Calculated properties

## monolayer of HfOF2 isostructural with NbOI2, lowest form kept from a search in a 1×2 cell, on the polar form's lattice, space group Pmma
r2SCAN+rVV10 results
remark: not checked against measurements; it has no polar well; only roughly relaxed, and may have returned to the polar or another known form
E_rel (reference: polar structure): -162.00 meV per 8-atom cell
absolute value of the vacuum-level step across it: 0.00 V
thickness between the outermost atomic planes: 3.57 Å

## an extra Pt atom in amorphous ZrB2, relaxed from the largest voids, mean over sites
r²SCAN results
remark: a learned potential made the glass
electrons lost by Pt at its resting site (Bader analysis): -1.24 e
atomic volume of Pt at its relaxed site from Bader analysis: 20.4 Å³
magnetic moment of Pt at rest: 0 Bohr magnetons
separation of the platinum atom from its closest neighbor in the relaxed state: 2.17 Å

## O-vacancy–2H complex near the interface of an Al2SiO5 overlayer on GaN(0001), amorphous Al2SiO5 on GaN(0001) (Ga face), interface no. 1, 0.8 Å from the interface into the Al2SiO5
HSE06 results
remark: one site in one model; a lower structure may be missing; not checked against measurements
binding energy (positive if bound) relative to 2 separate atoms of interstitial H 2.8 Å into the amorphous Al2SiO5 (Fermi level at mid-gap of GaN): -1.92 eV

## 4H-SiC (P63mc), Mg on Si's site next to Ti on Si's site, 4H polytype, charge -1, C1 symmetry, local vibrational mode: the 2nd highest of 4, mostly of atoms other than the defect's Mg, in a phonon gap
HSE06 at r2SCAN's lattice results
remark: its lab check passed, but had no case like this
harmonic vibrational wavenumber: 702 1/cm

## MoCl5 on F-functionalized α-cristobalite SiO2(101) (4.9 F per nm²), molecular adsorption, coverage 0.61 nm⁻²
RPBE-D3//r2SCAN+rVV10 results
remark: not checked against measurements
adsorbate binding energy E_b (more negative = stronger binding): -0.39 eV

## a-In-Ga-O (cation ratio In:Ga = 1:5), O atom (bonded to 1 In and 2 Ga at 1.83 to 2.18 Å) (the higher in coupling of 2 such), quenched structure 6, no defects
r²SCAN results
remark: such values missed their lab check; a learned potential made the glass
C_Q(¹⁷O): 5.46 MHz
η (EFG): 0.54

## H-passivated Si(100)-2×1 surface made up of H–Si–Si–H dimers, band of the symmetric Si-C stretch of CH3 bonded to Si (mixed with the bend of SiH bonded to three Si; one mode per cell) at the reacting site after the step Si-H* + SiMe3Cl → Si-SiMe3* + HCl, cell area 1.2 nm²
GGA-PBEsol results
remark: the product may have lower forms
average interatomic distance in the bonds that stretch: 1.877 Å

## hafnon (HfSiO4), cobalt substituting for hafnium, charge 0, spin 5/2, about Cs symmetry, nucleus: O with 1 Si at 1.63 Å, 1 Co at 2.08 Å and 1 Hf at 2.25 Å, 2.08 Å from the atom with the most spin, mean of 2 alike
HSE06 results
a_iso(¹⁷O): -16.7 MHz
electron–nuclear dipolar coupling constant T for ¹⁷O (A∥ = A_iso + 2T): -2.58 MHz
C_Q(¹⁷O): -3.99 MHz
quadrupole asymmetry parameter: 0.84
N↑ − N↓ in the atom's Voronoi cell: 0.103 electrons
net s-electron spin within the atom's projector augmented-wave sphere: 0.010 electrons

## a-Ga-Zn-O (cation ratio Ga:Zn = 1:1), O atom (bonded to 3 Ga and 1 Zn; 3.44 Å from the defect) at an O vacancy (charge 0; the missing O was bonded to 1 Ga and 3 Zn; nearest metals Zn at 1.5 Å, Zn at 1.6 Å, Zn at 1.9 Å, Ga at 1.9 Å and Zn at 3.7 Å)
LAK on r2SCAN geometries results
remark: such values missed their lab check; a learned potential made the glass
C_Q(¹⁷O): -2.88 MHz

## reaction SiHCl3* → SiHCl2* + Cl* on Si-terminated C54-TiSi2(111) precovered with 3.9 (Cp) per nm², surface cell area 1.82 nm²
harmonic transition-state theory on RPBE//rev-vdW-DF2 results
remark: the layer has a lower arrangement that the search missed
log10 γ (reaction probability per gas-phase collision with the surface, no blocking by the layer, 300 °C): -34.3

## monoclinic As2Se3, platinum substituting for arsenic, site 4e (3 × Se, mean bond length 2.42 Å)
r2SCAN+rVV10 with HSE06 band edges results
zero-phonon transition energy for hole capture by the q = -1 defect: 1.24 eV
Franck-Condon shift d_FC for capture of a hole by a center of charge -1: 0.47 eV
⟨ħω⟩ (h⁺ capture, initial q = -1): 10 meV
lower-bound Huang-Rhys factor for capture of a hole by the defect with charge -1: 46.0
classical activation barrier to radiationless hole capture at a centre of charge -1: 0.31 eV
300 K emission peak width (FWHM) for capture of a VBM hole by the -1 charge state: 0.37 eV

## corundum (Al2O3), niobium substituting for aluminum, charge 0, spin 1, about C3 symmetry, nucleus: Al with 6 O at 1.82 to 1.99 Å, 3.24 Å from the atom with the most spin, mean of 3 alike
HSE06 results
remark: the isotropic part lacks core polarization
²⁷Al Fermi contact coupling A_iso: 7.90 MHz
²⁷Al anisotropic hyperfine constant b (A∥ = a + 2b): 0.67 MHz

## GaAlAs2 (P-4m2) with Si on 6.25% of the As sites (1.4×10²¹ cm⁻³), ordered alloy, periodic array of neutral dopants, at the undoped r2SCAN lattice, no spin-orbit coupling
r²SCAN results
remark: not checked against measurements
root-mean-square matrix element for hole scattering by dopants, multiplied by the cell volume, at wavevector transfer 0.78 Å⁻¹ and 0.23 eV from the band edge: 100 eV Å³

## HCOOH adsorbed on Rh(111) precovered with 2.5 Me-amd per nm², 1.57 nm² cell, Me-amd: N,N'-dimethylacetamidinate
rev-vdW-DF2 results
q_Bader(ads): -0.13 e
change in surface work function after adsorption: 0.52 eV
highest-frequency harmonic mode of the adsorbate: 2986 1/cm

## clean rutile SnO2(110) surface, reaction Sn(SCH3)* + CH3SH(g) → Sn(SCH3)2* + H* (on O) at a top Sn atom (originally bonded to 5 O), 1.29 nm² surface cell
r2SCAN+rVV10 results
remark: not checked against measurements; a state may be metastable; sensitive to the slab's thickness
reaction energy ΔE for taking up the ligand: -0.65 eV

## reaction Pt(MeCp)(CH3)* → Pt(CH3)* + (MeCp)* on Pt(111)
harmonic transition-state theory on rev-vdW-DF2 results
remark: this method missed its lab check on barriers; an adsorbate's ring lies on the surface, and has nearly left its metal
lg(k_fwd/s⁻¹) at 200 °C: 8.3
lg(k_fwd/s⁻¹) at 300 °C: 9.2
lg(k_fwd/s⁻¹) at 400 °C: 9.9

## rutile TiO2 (P42/mnm), molybdenum substituting for titanium, charge +1, spin 1/2, about Cs symmetry, nucleus: Ti with 6 O at 1.93 to 2.01 Å, 3.61 Å from the atom with the most spin, mean of 2 alike
HSE06 results
remark: hardly checked against measurements for such a metal; its structure isn't quite that of the measured centre
⁴⁷Ti isotropic hyperfine coupling constant: -3.41 MHz
⁴⁷Ti anisotropic hyperfine coupling b (A∥ = a + 2b): -0.44 MHz

## silicon dangling bond with one oxygen and two silicon neighbors close to the interface of a HfO2/SiO2 bilayer on Si(001) (model 2), 0.5 Å into the Si from interface 1, the upper (001) face of Si against SiO2, total charge 0, reaction: Si• + HF → Si-F + H
r2SCAN + transition-state theory with a kT/h prefactor results
remark: one path at one site in one model; the released atom ends up bonded, not free; the reactants have a lower arrangement; not checked against measurements
base-10 logarithm of the zero-point-corrected forward rate in s⁻¹ at 125 °C: 2.9
base-10 logarithm of the zero-point-corrected forward rate in s⁻¹ at 400 °C: 7.2

## reactant complex of the gas-phase oxidative addition Rh(acac) + Cl2 → Rh(acac)Cl2, triplet; acac: acetylacetonate
PBE0-D3(BJ)//ωB97X-D3(BJ) results
remark: not checked against measurements; a ground state's spin is unsure
enthalpy relative to the separated reactants at 298 K: -83.3 kJ mol⁻¹

## ZrSiO4 (I41/amd), fluorine substituting for oxygen complexed with yttrium substituting for zirconium, charge state +1, total spin 1/2, approximate point group C1
r2SCAN on HSE06 geometries results
N↑ − N↓ summed over all F atoms: 0.00 electrons
N↑ − N↓ summed over all O atoms: 1.04 electrons
N↑ − N↓ summed over all Si atoms: -0.02 electrons
N↑ − N↓ summed over all Y atoms: 0.00 electrons
N↑ − N↓ summed over all Zr atoms: -0.02 electrons

## amorphous oxide with a metal composition of In:Ga:Zn = 1:4:1, Ga atom (neighbours O at 1.84, 1.85 and 1.85 Å; H at 1.54 Å; nearest metal Zn at 2.90 Å; 1.54 Å from the defect) at an O vacancy with one H 2.0 Å away (charge -1; as H on metal; the missing O was bonded to 1 In and 2 Ga; the metals nearest to the vacant site are Ga at 1.5 Å, In at 1.6 Å, Ga at 2.3 Å, Ga at 3.3 Å and Zn at 3.6 Å)
LAK on r2SCAN geometries results
remark: such values missed their lab check; a learned potential made the glass; metals trap two of the electrons, and in HSE06 such forms are almost never as stable as charge +1
gallium-71 quadrupolar coupling C_Q: 23.6 MHz
η (EFG): 0.88

## Ga3AlP4 (P-43m), interstitial Cr, an ordered alloy
HSE06 results
d_min(Cr–P), q = +2: 2.38 Å
d_min(Cr–P), q = +1: 2.44 Å
d_min(Cr–P), q = 0: 2.43 Å

## monoclinic P21/c Hf0.5Zr0.5O2 with 6.25% cation-site Ca doping and 3.12% of O sites vacant for charge compensation, epitaxially strained to the (111) plane of the polar phase at 0% biaxial strain, in its own lowest-energy orientation, single Hf15Zr15Ca2O62 SQS
GGA-PBEsol results
remark: not checked against measurements; the monoclinic phase is strongly distorted
energy relative to the polar orthorhombic Pca2_1 film: 45.3 meV per formula unit

## C (Fd-3m), Mg on C's site next to Sn on C's site, charge +1, spin 1/2, about Cs symmetry, nucleus: C with 3 C at 1.50 to 1.52 Å and 1 Sn at 1.99 Å, with the most spin, mean of 2 alike
HSE06 results
principal ¹³C hyperfine coupling constant of smallest magnitude: 12.0 MHz
intermediate-magnitude principal value of the ¹³C hyperfine tensor: 12.2 MHz
principal ¹³C hyperfine coupling constant of largest magnitude: 77.0 MHz
core spin-polarisation contribution to the ¹³C Fermi contact term: -25.6 MHz